Compound	Symmetry	Case	Functional	Result	lab value
ordered Si0.5Ge0.4Sn0.1	#44	-	DFT-PBE	shear modulus (VRH average) 48.54 GPa; E_VRH 118.0 GPa; VRH Poisson's ratio 0.216; empirically estimated Vickers hardness 7.330 GPa	-
NiCoSi4	#166	(10-10) slab, t_film = 6.5 Å	DFT (LDA)	E_vac − EF 4.98 eV	-
theta-aluminum(III) oxide	-	(100) slab, t_film = 17.4 Å	r2SCAN+D3(BJ)-ATM	ionization potential (IP) 7.13 eV	-
NaAg2	Fd-3m	W substituting for Na, 1 in 8	DFT-PBE	density of states within about 0.4 eV of the Fermi energy 0.499 states/eV per atom	-
TiHfN	#31	neutral Ti-on-Hf antisite defect (Ti_Hf), supercell size: 24 atoms, reference: pure elements	PET-OMat-S (machine-learned potential)	formation energy E_f -0.05 eV	-
InGaAl2P4	R3m	(11-20) surface, 5.9 Å film	DFT-r2SCAN	CBM depth below vacuum 4.95 eV	-
9R-zinc monosulfide	-	(11-20) slab, t_film = 3.7 Å	DFT (LDA)	⟨dNN⟩ 2.214 Å; vertical distance between the film's topmost and bottommost nuclei 2.226 Å; shortest interatomic distance 2.213 Å	-
indium monoiodide	-	(010)-oriented slab, thickness ~12 Å, Na replacing the outermost In atoms	HSE06@PBE	calculated electronic band gap 1.85 eV	-
MoNb3CN2	#107	(100) slab, t_film = 6.5 Å	DFT-r2SCAN	surface energy σ 1.64 J/m2	-
AlGa2InO6	#8	Zn dopant on a Ga site (Zn_Ga) (4-fold site), 1 in every 8 substituted	MACE-MPA-0 (machine-learned potential)	substitution energy 1.95 eV	-
wurtzite InP	P63mc	(10-10) surface, 10.9 Å film	DFT (LDA)	surface energy σ 0.70 J/m2	InP (F-43m): surface energy 0.86 J/m² (single crystal, (110) face, indentation bend fracture)
ZnCd2S2Se	#156	-	DFT-PBE	cell length a 4.137 Å; c lattice constant 10.15 Å	-